| Formula | Space group | System | Theory | Result |
|---|---|---|---|---|
| Pt<sub>3</sub>Ni<sub>4</sub> | #160 | Fe-on-Ni substitution (Fe<sub>Ni</sub>) (site 3 of 4), 25% Fe | DFT (PBEsol) | unit-cell edge length a 2.660 angstrom; unit-cell edge length c 44.03 angstrom; average distance from the impurity site to the 12 nearest atoms 2.551 angstrom; ΔV<sub>atom</sub>/V<sub>atom</sub> 0.897 % |
| TiSi<sub>4</sub>TaC<sub>6</sub> | #156 | neutral C vacancy (V<sub>C</sub>) (site 6 of 6), 48-atom cell | DFT (r2SCAN) | mean radial displacement of the defect's first coordination shell (positive outward) -0.117 angstrom; maximum host-atom displacement 0.180 angstrom |
| Mg<sub>3</sub>HgS<sub>4</sub> | #31 | - | r²SCAN0 | computed widest DOS gap near the Fermi level E<sub>F</sub> 4.240 eV; computed ε(lowest unoccupied) − ε(highest occupied) 4.240 eV |
| Y<sub>2</sub>ScAu | #44 | - | DFT (r2SCAN) | unit-cell edge length a 3.620 angstrom; cell parameter along the b axis 5.176 angstrom; unit-cell edge length c 11.11 angstrom; density 6.699 g cm⁻³; mean NN distance 2.952 angstrom; min. internuclear distance 2.798 angstrom |